Computed values

| formula | system | theory | remark | result |
|---|---|---|---|---|
| AlH2Br* on W(110) | - | r2SCAN+rVV10//rev-vdW-DF2 | the same calculation in rev-vdW-DF2 missed its lab check on binding energies; some starts fell apart, so it may be short-lived | adsorption free energy in the harmonic approximation at 200 °C and 10 Pa -2.60 eV; adsorption free energy in the harmonic approximation at 300 °C and 10 Pa -2.35 eV; adsorption free energy in the harmonic approximation at 400 °C and 10 Pa -2.10 eV |
| V_N at a (10-10) 180° domain wall in wurtzite AlN | inversion boundary IDB* with zigzag structure, defect with q = +1, periodic wall area 93 Å² per defect, wall moved without bending | r2SCAN+rVV10 | not checked against measurements | domain-wall motion barrier without the defect, for the same wall area 3.109 eV |
| a-In-Ga-O (cation ratio In:Ga = 2:1) | O atom (bonded to 2 In and 1 Ga at 1.83 to 2.11 Å), no defects, quench #2 | LAK on r2SCAN geometries | such values missed their lab check; a learned potential made the glass | C_Q(¹⁷O) 4.05 MHz |
| AlCpCl2 adsorbed on Al-terminated θ-CuAl2(001) | - | r2SCAN+rVV10//rev-vdW-DF2 | the same calculation in rev-vdW-DF2 missed its lab check | adsorbate binding energy (negative = attractive) -1.60 eV; formation energy referenced to solid Al and gas-phase CH4, HCl and H2 2.61 eV |
| elementary step SiI3OC(CH3)(CHC(CH3)(O))* → acac* + SiI3* over the Co/Si-terminated CoSi(100) slab | acac: acetylacetonate | harmonic transition-state theory on optB88-vdW//rev-vdW-DF2 | the same calculation in rev-vdW-DF2 missed its lab check on barriers; only an estimate, as no saddle converged; further bonds break past the saddle | log10 k_b (s⁻¹ per site, unit coverages) at 300 °C -1.7; log10 of the reaction probability per incident gas molecule at 300 °C 0.0 |
| 4-formula-unit SrTiO3 perovskite supercell with 1 La substituted for Sr and 1 Al for Ti | epitaxial (111) film at a biaxial strain of +2%, most stable of the arrangements tested, P1 structure | HSE06 on r2SCAN+rVV10 geometries | not checked against measurements; for one orientation of the dopants | theoretical E_gap 3.5 eV |
| amorphous Al2O3 with 7.2 OH per nm² | reaction C6H5O* + H* → phenol at a full inhibitor layer of phenol (bound by phenol + OH* → C6H5O* + H2O; 3.6 per nm²), 1.11 nm² cell | transition-state theory on HSE06-D3(BJ)//r2SCAN+rVV10 | r2SCAN+rVV10 missed its lab check on layers' densities and losses; one patch of a glass that a learned potential made; the loss may only thin the layer; the slab has a lower form | log10 of the site-normalized net reaction rate in s⁻¹ at 150 °C, with competing channels neglected 3.7; log10 of the site-normalized net reaction rate in s⁻¹ at 250 °C, with competing channels neglected 6.4; log10 of the site-normalized net reaction rate in s⁻¹ at 350 °C, with competing channels neglected 8.1; log10 of the site-normalized net reaction rate in s⁻¹ at 450 °C, with competing channels neglected 8.9 |
| pseudomorphic Nb/Au(110) | - | rev-vdW-DF2 | the same calculation in r2SCAN+rVV10 missed its lab check on wetting | differential formation energy per atom of monolayer 1, unstrained bulk metal reference (wetting if negative) 1.07 eV; formation energy per atom of monolayer 2 relative to the unstrained bulk metal 0.10 eV; formation energy per atom of monolayer 3 relative to the unstrained bulk metal -0.09 eV; formation energy of the first monolayer per unit area, from the bulk metal and the bare substrate 1.42 J m⁻²; energy per atom to bury the first monolayer beneath the top substrate layer -1.15 eV |